At the r2SCAN level, tetragonal Lu2CrO6 (I-42m, No. 121) shows a shear modulus of 43 GPa and a Young's modulus of 116 GPa.

At the r2SCAN+U+rVV10 level, monoclinic Li2V4O11(110) (C2/m, No. 12) shows an ionization potential of 8.20 eV.

According to r2SCAN, the (130) surface of LuZr2Pt3Sn2Bi (Imm2) has a work function of 3.80 eV.

According to r2SCAN, Fe2Cu2Si (Cmcm) has a formation energy of -0.10 eV/atom.

At the HSE06 level, triclinic K2SnMo2O8 (P1, No. 1) shows a volume of 17.5 Å³/atom.

At the r2SCAN level, orthorhombic ZnTa2O6 shows a shear modulus of 72 GPa and a Young's modulus of 192 GPa.

According to rev-vdW-DF2, triclinic GeC11F24 (P1, No. 1) (spin polarization neglected) has a density of 2.20 g/cm³.

At the r2SCAN+rVV10 level, monoclinic AgCd3InTeSe4(10-1) (Cm, No. 8) (remark: may be polar) shows a surface energy of 0.51 J/m2.